When wolframite-type ZnWO4 is calculated with DFT (LDA), the theoretical width of the largest electronic gap close to EF is 2.760 eV and the theoretical HOMO-LUMO energy gap ΔEHL is 2.760 eV.